Within PET-OMat-S (machine-learned potential), KNa2Au3SbP (R3m) (+0.8% biaxial strain in the (0001) plane) is found to have an E_strain of 0.374 meV/atom and an avg. in-plane stress (+ = tension) of 0.297 GPa.
TlAl2Ir3Mn3Ta3 (Imm2, orthorhombic) (under biaxial strain of -2.25% in the (001) plane) was studied in r²SCAN+rVV10+SOC, where its E_strain equals 18.50 meV/atom and its avg. in-plane stress (+ = tension) equals -9.121 GPa.
Within r²SCAN+rVV10, ordered In0.5Ga0.5P0.25Sb0.75 (P3m1, trigonal) (uniaxial strain ∥ [0001]: -0.8%) is found to have an E_strain of 0.618 meV/atom and a uniaxial stress (+ tensile, − compressive) of -0.851 GPa.
Cs3Ag2Cl2Br3 (I4/mmm) (+2% uniaxial strain along [110]) was studied in r²SCAN, where its E_strain equals 1.450 meV/atom and its uniaxial stress (+ tensile, − compressive) equals 0.605 GPa.
ordered Mg0.25Cd0.75S0.75Se0.25 (P3m1, trigonal) (under biaxial strain of -1.2% in the (0001) plane) was studied in AM05, where its E_strain equals 2.182 meV/atom and its avg. in-plane stress (+ = tension) equals -1.117 GPa.
Within r²SCAN, Ba3As2P4N8O6 (P-1, triclinic) (uniaxial strain ∥ [001]: -1.2%) is found to have an E_strain of 1.003 meV/atom and a uniaxial stress (+ tensile, − compressive) of -1.961 GPa.
Within LDA, ordered Mg0.75Zn0.25O (P4/mmm, tetragonal) (uniaxial strain ∥ [100]: -1.5%) is found to have an E_strain of 2.161 meV/atom and a uniaxial stress (+ tensile, − compressive) of -4.795 GPa.
Within PET-OMat-S (machine-learned potential), ordered InAs0.25Sb0.75 (Pmm2, orthorhombic) (+2% biaxial strain in (001), no Poisson relaxation) is found to have an E_strain of 7.232 meV/atom and an avg. in-plane stress (+ = tension) of 1.611 GPa.
Within SCAN, ordered AlP0.25As0.5Sb0.25 (R3m, rhombohedral) (uniaxial strain ∥ [0001]: +3%) is found to have an E_strain of 8.270 meV/atom and a uniaxial stress (+ tensile, − compressive) of 3.953 GPa.
D019 SnFe3 (uniaxial strain ∥ [1-100]: +1%) was studied in PET-OMat-S (machine-learned potential), where its E_strain equals 0.669 meV/atom and its uniaxial stress (+ tensile, − compressive) equals 1.594 GPa.
SrInClBr2 (P21/m) (-2.4% biaxial strain in the (001) plane) was studied in GGA-PBEsol, where its E_strain equals 3.140 meV/atom and its avg. in-plane stress (+ = tension) equals -0.665 GPa.
Within r²SCAN+D3(BJ)-ATM, Cs4Cu3Ag (Pmm2) (-1% biaxial strain in the (001) plane) is found to have an E_strain of 0.543 meV/atom and an avg. in-plane stress (+ = tension) of -0.224 GPa.
Within MACE-MPA-0 (machine-learned potential), orthorhombic TiBaO3 (shear strain of +3% between the [010] and [001] directions) is found to have an E_strain of 0.640 meV/atom and a shearing stress of 0.509 GPa.
Within r²SCAN+D3(BJ), SeO2 (P4_2/mbc, tetragonal) (-3% biaxial strain in (001), no Poisson relaxation) is found to have an E_strain of 5.839 meV/atom and an avg. in-plane stress (+ = tension) of -2.365 GPa.
Within SevenNet-l3i5 (machine-learned potential), Hf2GeN (P63/mmc) (+2.4% biaxial strain in the (0001) plane, other dimensions held) is found to have an E_strain of 19.92 meV/atom and an avg. in-plane stress (+ = tension) of 8.331 GPa.
Within rigid-ion Morse (force field), Cu2SrO2 (I4_1/amd, tetragonal) (uniaxial strain ∥ [110]: +0.8%) (remark: doubtful: it relaxed to a cell whose proportions differ from the given one's by over 8%) is found to have an E_strain of 0.125 meV/atom and a uniaxial stress (+ tensile, − compressive) of 0.371 GPa.
CoAsS (Pmn2_1, orthorhombic) (shear strain of +1.2% between the [010] and [001] directions) was studied in r²SCAN, where its E_strain equals 0.869 meV/atom and its shearing stress equals 1.580 GPa.
chalcopyrite CdSiP2 ([100] axis strained by +1.5%, remaining dimensions unchanged) was studied in GGA-PBEsol, where its E_strain equals 1.793 meV/atom and its uniaxial stress (+ tensile, − compressive) equals 1.820 GPa.
Bi3SbS4Br4 (P1) (-1.2% biaxial strain in the (100) plane) was studied in rVV10, where its E_strain equals 1.365 meV/atom and its avg. in-plane stress (+ = tension) equals -0.654 GPa.
Within GGA-PBEsol, BaO2 (Cmcm, orthorhombic) (uniaxial strain ∥ [010]: -2.4%) is found to have an E_strain of 0.154 meV/atom and a uniaxial stress (+ tensile, − compressive) of -0.097 GPa.
ordered Mg0.5Zn0.5O (P4/mmm, tetragonal) (uniaxial strain ∥ [110]: -0.5%) was studied in PBEsol+D3(BJ), where its E_strain equals 0.238 meV/atom and its uniaxial stress (+ tensile, − compressive) equals -1.692 GPa.
MgHg3S2Te2 (R3m) (+1% biaxial strain in the (0001) plane) was studied in HSE, where its E_strain equals 1.501 meV/atom and its avg. in-plane stress (+ = tension) equals 0.781 GPa.
IrLiSe2 (R-3m, rhombohedral) (under biaxial strain of +3% in the (11-20) plane) was studied in PET-OMAD-S (machine-learned potential), where its E_strain equals 9.055 meV/atom and its avg. in-plane stress (+ = tension) equals 2.728 GPa.
4H-SiC (P6_3mc, hexagonal) (+1% biaxial strain in (10-10), no Poisson relaxation) was studied in r²SCAN, where its E_strain equals 3.751 meV/atom and its avg. in-plane stress (+ = tension) equals 5.777 GPa.
TiSiC2 (P6_3mc, hexagonal) (under biaxial strain of -4.5% in the (10-10) plane) was studied in MACE-MPA-0 (machine-learned potential), where its E_strain equals 38.00 meV/atom and its avg. in-plane stress (+ = tension) equals -13.02 GPa.
Within PET-OMAD-S (machine-learned potential), CuNi2PdSc4 (R-3m, rhombohedral) (shear strain of +1.5% between the [0001] and [1-100] directions) is found to have an E_strain of 0.442 meV/atom and a shearing stress of 0.587 GPa.
Within rev-vdW-DF2, SnSi7 (I-42m) (-1% biaxial strain in the (001) plane) is found to have an E_strain of 2.086 meV/atom and an avg. in-plane stress (+ = tension) of -1.504 GPa.
ordered YFe2Si1.5Ge0.5 (Amm2, orthorhombic) (under biaxial strain of -2.4% in the (001) plane) was studied in PET-OMat-S (machine-learned potential), where its E_strain equals 10.22 meV/atom and its avg. in-plane stress (+ = tension) equals -4.279 GPa.
CsHF (C2/m) (-1.5% uniaxial strain along [100]) was studied in r²SCAN (remark: doubtful), where its E_strain equals 0.693 meV/atom and its uniaxial stress (+ tensile, − compressive) equals -0.650 GPa.
Al2TeSe4 (I4/m) (+2% biaxial strain in the (001) plane) was studied in r²SCAN, where its E_strain equals 2.042 meV/atom and its avg. in-plane stress (+ = tension) equals 0.622 GPa.
ordered RuAl0.75In2.25 (P1, triclinic) (+2.4% biaxial strain in (001), no Poisson relaxation) was studied in GGA-PBEsol, where its E_strain equals 15.47 meV/atom and its avg. in-plane stress (+ = tension) equals 4.718 GPa.
Within LDA, ordered Zn2AsI0.5Br0.5 (I-4, tetragonal) (under biaxial strain of +1.6% in the (100) plane) is found to have an E_strain of 2.056 meV/atom and an avg. in-plane stress (+ = tension) of 0.809 GPa.